Calculated properties

According to r²SCAN, the (100) Ba2IrO4 surface [No. 139] (8.0 Å slab) has a density of states within about 0.2 eV of the Fermi level of 0.722 states/eV per atom.

At the r²SCAN+SOC level, the (100) surface of RbCuF3 [I4/mcm] (8.8 Å film) shows a density of states within about 0.2 eV of the Fermi level of 0.250 states/eV per atom.